First-principles data

Compound  Space group  System  Functional  Lattice thermal conductivity κL of an individual 100 nm crystallite along the a axis [W/mK]  b-axis lattice thermal conductivity of a single 100 nm grain [W/mK]  Lattice thermal conductivity along the c axis within a single 100 nm grain [W/mK]
InOCl  Pmmn  at 300 K  r2SCAN+rVV10  7.1  6.3  0.54